First-principles data

* ReAsF (P-6m2, no. 187), at a pressure of 1 GPa: r2SCAN+rVV10 density of states within about 0.2 eV of the Fermi level 0.666 states/eV per atom
* Ta3Nb2C5 (C2/m, no. 12): r²SCAN density of states within about 0.2 eV of the Fermi level 0.319 states/eV per atom
* Nb2CAl MAX phase (P63/mmc): PBEsol density of states within about 0.2 eV of the Fermi level 0.394 states/eV per atom
* MoB-type tungsten monoboride: PBEsol density of states within about 0.2 eV of the Fermi level 0.299 states/eV per atom
* TiRuSb (F-43m, no. 216), in the unit cell of TiNiSb: LDA density of states within about 0.2 eV of the Fermi level 1.331 states/eV per atom, mean Fermi velocity 2.546 10⁵ m/s
* ZrMoN2 (P-3m1, no. 164), under uniaxial strain of -1% in the [1-100] direction: r²SCAN density of states within about 0.2 eV of the Fermi level 0.301 states/eV per atom, mean Fermi velocity 3.644 10⁵ m/s
* Mg3SnSe2Te2 (Pmmm): r²SCAN (remark: doubtful) density of states within about 0.2 eV of the Fermi level 0.038 states/eV per atom
* PtNi3Si4 (Pm, no. 6), [010] axis strained by +3%, remaining dimensions unchanged: r²SCAN density of states within about 0.2 eV of the Fermi level 0.278 states/eV per atom
* B20 nickel monosilicide (P213, no. 198), under uniaxial strain of +2.4% in the [001] direction: r²SCAN density of states within about 0.2 eV of the Fermi level 0.296 states/eV per atom
* Co2NiSi6 (P-3m1, no. 164), at a pressure of 2 GPa: LDA density of states within about 0.2 eV of the Fermi level 0.217 states/eV per atom
* ErCoAgB2 (I-4m2, no. 119): PBEsol density of states within about 0.2 eV of the Fermi level 2.202 states/eV per atom, spin polarisation near the Fermi level -65.16 %, largest spin moment on one atom 2.605 μB
* NbSe2 (niobium(IV) selenide) (R-3m, no. 166): rVV10 density of states within about 0.2 eV of the Fermi level 0.598 states/eV per atom, mean Fermi velocity 4.693 10⁵ m/s
* Hf2SiGe (Pmmm): r²SCAN density of states within about 0.2 eV of the Fermi level 0.391 states/eV per atom
* WReS2Se2 (P-6m2, no. 187): MS2 density of states within about 0.2 eV of the Fermi level 0.450 states/eV per atom
* YPt2PbP (P4/nmm, no. 129): LDA density of states within about 0.2 eV of the Fermi level 0.417 states/eV per atom
* Ni3Sn (R-3m, no. 166): LDA density of states within about 0.2 eV of the Fermi level 1.524 states/eV per atom, mean Fermi velocity 1.726 10⁵ m/s, spin polarisation near the Fermi level -55.61 %, largest spin moment on one atom 0.552 μB